Computed values

With ωB97M-V without VV10//ωB97X-D3(BJ), we obtain for gaseous SeCl(SH) (name: chloro(sulfanyl)selenium) a total dipole moment of 1.62 D. With PBE0-D3(BJ), we obtain for gaseous RuO2 a permanent electric dipole moment of 1.71 D, an ε_HOMO of -7.86 eV, a theoretical ε_LUMO − ε_HOMO of 3.71 eV, a vibrational zero-point energy of 13.2 kJ mol⁻¹ and a standard entropy S° at 298 K of 265 J/(mol K). Calculations on gaseous RuH(NH2)(chd)(CO)2 (chd: 1,3-cyclohexadiene) with ωB97X-D3(BJ) yield a permanent dipole moment of 3.45 D. With PBE0-D3(BJ), we obtain for gaseous BiH2Ph a permanent dipole moment of 0.79 D, an ε_HOMO of -7.12 eV, a theoretical energy difference between the LUMO and the HOMO of 6.46 eV, a zero-point correction of 270.0 kJ mol⁻¹, a standard entropy S° at 298 K of 376 J/(mol K) and a harmonic frequency of the strongest IR band of 1808 cm⁻¹. Calculations on an isolated pair of neutral Ba and W atoms (lowest electronic state found, positive if the W end is positive) with scalar-relativistic r2SCAN yield a μ at 2.6 Å separation of -6.43 D. Calculations on gaseous SnMe3(NSi2H6) (NSi2H6: disilylamido) with PBE0-D3(BJ) yield a permanent dipole moment of 2.50 D, an ε_HOMO of -7.01 eV, a theoretical energy difference between the LUMO and the HOMO of 6.49 eV, a zero-point correction of 431.3 kJ mol⁻¹, a standard entropy S° at 298 K of 511 J/(mol K) and a harmonic frequency of the strongest IR band of 948 cm⁻¹. Calculations on gaseous TiHI3 with PBE0-D3(BJ) yield a permanent dipole moment of 0.48 D, an ε_HOMO of -7.87 eV, a theoretical energy difference between the LUMO and the HOMO of 4.47 eV, a zero-point correction of 22.6 kJ mol⁻¹, a standard entropy S° at 298 K of 386 J/(mol K) and a harmonic frequency of the strongest IR band of 321 cm⁻¹. With PBE0-D3(BJ), we obtain for gaseous NI a permanent dipole moment of 1.69 D, an ε_HOMO of -7.65 eV, a theoretical energy difference between the LUMO and the HOMO of 4.77 eV, a zero-point correction of 3.8 kJ mol⁻¹, a standard entropy S° at 298 K of 243 J/(mol K) and a harmonic frequency of the strongest IR band of 641 cm⁻¹. Calculations on an isolated neutral O–Ne atom pair (lowest-lying state found, taken as positive with the positive pole at Ne) with scalar-relativistic r2SCAN yield a μ at 0.3 Å separation of -1.33 D, a μ at 0.35 Å separation of -1.10 D, a μ at 0.4 Å separation of -1.41 D, a μ at 0.45 Å separation of -1.40 D, a μ at 0.5 Å separation of -0.05 D and a μ at 0.6 Å separation of 5.50 D. With rev-vdW-DF2, we obtain for gaseous Yb(bipy)(S2CNEt2)3 (from the crystal with space group P21/c, 4 formula units per primitive cell) a total dipole moment of 4.83 D, an average ytterbium–sulfur bond length of 2.772 Å and an average ytterbium–nitrogen bond length of 2.454 Å. With scalar-relativistic r2SCAN, we obtain for an isolated pair of neutral Zr and Sn atoms (lowest electronic state found, positive if the Sn end is positive) a μ at 1.3 Å separation of -5.76 D, a μ at 1.4 Å separation of -5.28 D, a μ at 1.5 Å separation of -2.61 D, a μ at 1.6 Å separation of -2.51 D, a μ at 1.8 Å separation of -1.94 D and a μ at 2 Å separation of -2.79 D. With PBE0-D3(BJ), we obtain for gaseous LaCp3(C2H4) a permanent dipole moment of 2.33 D, an ε_HOMO of -5.80 eV, a theoretical energy difference between the LUMO and the HOMO of 4.58 eV, a zero-point correction of 797.2 kJ mol⁻¹, a standard entropy S° at 298 K of 589 J/(mol K) and a harmonic frequency of the strongest IR band of 781 cm⁻¹. With ωB97M-V without VV10//ωB97X-D3(BJ), we obtain for gaseous OsO2Cl2 (name: dichlorodioxoosmium) a total dipole moment of 0.49 D. Calculations on gaseous RuO2(OH) (name: hydroxodioxoruthenium) with ωB97M-V without VV10//ωB97X-D3(BJ) yield a total dipole moment of 1.51 D. With PBE0-D3(BJ), we obtain for gaseous InH2(OiPr) a permanent dipole moment of 1.56 D, an ε_HOMO of -7.33 eV, a theoretical energy difference between the LUMO and the HOMO of 5.79 eV, a zero-point correction of 286.9 kJ mol⁻¹, a standard entropy S° at 298 K of 374 J/(mol K) and a harmonic frequency of the strongest IR band of 545 cm⁻¹. Calculations on an isolated neutral Ne–Se atom pair (lowest-lying state found, taken as positive with the positive pole at Se) with scalar-relativistic r2SCAN yield a μ at 0.15 Å separation of 0.16 D, a μ at 0.2 Å separation of -0.22 D, a μ at 0.25 Å separation of -4.82 D, a μ at 0.3 Å separation of -3.68 D, a μ at 0.35 Å separation of -2.06 D and a μ at 0.4 Å separation of -0.46 D. Calculations on gaseous [CuMe]2 with PBE0-D3(BJ) yield a permanent dipole moment of 4.53 D, an ε_HOMO of -5.81 eV, a theoretical energy difference between the LUMO and the HOMO of 3.44 eV, a zero-point correction of 184.6 kJ mol⁻¹, a standard entropy S° at 298 K of 372 J/(mol K) and a harmonic frequency of the strongest IR band of 3015 cm⁻¹. With ωB97M-V without VV10//ωB97X-D3(BJ), we obtain for gaseous RhMeF2 (name: difluoro(methyl)rhodium) a total dipole moment of 0.99 D. With scalar-relativistic r2SCAN, we obtain for an isolated neutral Se–Y atom pair (lowest-lying state found, taken as positive with the positive pole at Y) a μ at 1.3 Å separation of 0.92 D, a μ at 1.4 Å separation of -0.79 D, a μ at 1.5 Å separation of 0.29 D, a μ at 1.6 Å separation of 1.56 D, a μ at 1.8 Å separation of 3.20 D and a μ at 2 Å separation of 4.38 D. With scalar-relativistic r2SCAN, we obtain for an isolated pair of neutral Cr and Mo atoms (lowest electronic state found, positive if the Mo end is positive) a μ at 0.6 Å separation of 2.83 D, a μ at 0.7 Å separation of -1.40 D, a μ at 0.8 Å separation of -1.21 D, a μ at 0.9 Å separation of -1.13 D, a μ at 1 Å separation of -1.07 D and a μ at 1.1 Å separation of -0.90 D. Calculations on an isolated pair of neutral S and Cs atoms (lowest electronic state found, positive if the Cs end is positive) with scalar-relativistic r2SCAN yield a μ at 0.25 Å separation of -0.01 D, a μ at 0.3 Å separation of -1.11 D, a μ at 0.35 Å separation of 1.27 D, a μ at 0.4 Å separation of -4.45 D, a μ at 0.45 Å separation of -4.32 D and a μ at 0.5 Å separation of -3.04 D. With PBE0-D3(BJ), we obtain for gaseous Cu(nacnac)(N2) (nacnac: N,N'-dimethyl-2,4-pentanediiminato) a permanent dipole moment of 0.36 D, an ε_HOMO of -5.23 eV, a theoretical energy difference between the LUMO and the HOMO of 4.15 eV, a zero-point correction of 529.8 kJ mol⁻¹, a standard entropy S° at 298 K of 492 J/(mol K) and a harmonic frequency of the strongest IR band of 2348 cm⁻¹. With scalar-relativistic r2SCAN, we obtain for an isolated neutral Cu–Re atom pair (lowest-lying state found, taken as positive with the positive pole at Re) a μ at 1.4 Å separation of 1.04 D, a μ at 1.5 Å separation of 1.78 D, a μ at 1.6 Å separation of 1.42 D, a μ at 1.8 Å separation of 0.85 D, a μ at 2 Å separation of 1.04 D and a μ at 2.2 Å separation of 1.23 D. With rev-vdW-DF2, we obtain for gaseous Ca(C9H19N4)2 (C9H19N4 has SMILES CC(=CC(C)=NN(C)C)[N-]N(C)C) (from the crystal with space group P21/c, 4 formula units per primitive cell) a total dipole moment of 1.80 D and an average calcium–nitrogen bond length of 2.356 Å.